formula & symmetry & theory & calculated E$_g$ (direct) [eV] & calculated band-gap energy (incl. SOC) [eV] \\
\hline
K3La3ZrS8 & R-3m & HSE06 & 2.97 & 2.93 \\